Within ωB97M-V/C-PCM//B3LYP-D4, the cleavage of the Ge–Ge bond in the Ge cluster model Ge(OH)2F-GeH3 by aqueous HF2⁻ (microsolvated by 3 extra waters, 1 mol/L etchant, associative route) (remark: this method missed its lab check; B3LYP-D4 and ωB97M-V disagree, so the saddle may be misplaced; ωB97M-V's barriers for Ge and SiGe are far above those from measured etch rates) is found to have a Δ‡G at 25 °C (greatest increase from the reactants or any preceding local minimum) of 121.9 kJ mol⁻¹ and a per-bond log10 TST rate (rate in s⁻¹) for 1 M etchant at T = 25 °C of -8.6.

the gas-phase reaction Si(CH3)3(NHSi(CH3)3) + Si(NH2)(OSiH3)3 → Si(CH3)3(NH2) + Si(CH3)3(NHSi(OSiH3)3) (second reactant: a molecular model of an amino group on oxide; surface modeled: silicon oxynitride) was studied in ωB97X-D3(BJ), where its reaction entropy ΔS_r (298 K, 1 bar) equals -8.9 J/(mol K) and its zero-point vibrational energy contribution to the heat of reaction equals 0.0 kJ mol⁻¹.

Within r2SCAN, interstitial H near the interface of SiO2 on the polar faces of 4H-SiC (model 3) (2.0 Å into the amorphous SiO2 from interface 2, the C face, (000-1), of 4H-SiC against SiO2, bonded to 1 C at charge +1, bonded to 1 C at charge -1) (remark: one site in one model; includes a wider rearrangement of the stack; its rebonding leaves an atom further out short of a bond; the H stays a proton, with its electrons on the stack's own atoms; its depth differs with its charge; the same calculation in HSE06 missed its lab check) is found to have an effective U for charge state 0 of -0.96 eV.

Within PW6B95-D3(BJ)//ωB97X-D3(BJ), the gas-phase ligand exchange GeCl2(CH3)2 + Al(CH3)3 → GeCl(CH3)3 + Al(CH3)2Cl (remark: not checked against measurements) is found to have a ΔH of reaction at 298 K of -82.0 kJ mol⁻¹.

the surface reaction CH3N(C)CHCNC_ads → CH3N(C)CHC_ads + CN_ads over Co(0001) was studied in RPBE//rev-vdW-DF2, where its activation energy from the adsorbed reactant equals 0.60 eV.

The Ga–C complex (Ga_Al–C_Al) in corundum (Al2O3) (charge +3, spin 1, about C1 symmetry, nucleus: Al with 6 O at 1.83 to 2.00 Å, 3.26 Å from the atom with the most spin) was studied in HSE06, where its spin density integrated over the atom's Voronoi cell equals -0.009 electrons, its s-projected spin magnetization within the atom's PAW sphere equals -0.003 electrons, its N_p↑ − N_p↓ in the atom's PAW sphere equals -0.005 electrons and its atomic d spin population ρ_d (PAW sphere) equals -0.001 electrons.

Within rev-vdW-DF2 with spin-orbit coupling, an R-type MoSi2N4 bilayer with AbBcBbA BcCaCcB stacking (+4% in-plane biaxial strain, sites labeled bottom to top, uppercase for anions and lowercase for cations) (remark: not checked against measurements) is found to have an electrostatic potential offset Δφ of the upper layer relative to the lower (averaged over atomic positions) of 207.3 mV.

Within TASK on r²SCAN geometries, 3C-SiC (F-43m) with Ti on 6.25% of the C sites (3.0×10²¹ cm⁻³) (periodic array of neutral dopants, at the undoped r2SCAN lattice, site symmetry 3m, no spin-orbit coupling) (remark: not checked against measurements; the valence band edge is ill-defined) is found to have a calculated second in-gap impurity band from the bottom, centroid E − E_VBM of 1.27 eV, a calculated lower edge of the second-lowest in-gap impurity band relative to the valence band maximum of 1.11 eV, a calculated top of the second-lowest impurity band in the gap above the valence band edge of 1.47 eV, a filling of the second-lowest impurity band in the gap of 100 %, a Ti character of the second-lowest impurity band in the band gap of 47 % and a Ti neighbor projection of the second-lowest in-gap impurity band of 21 %.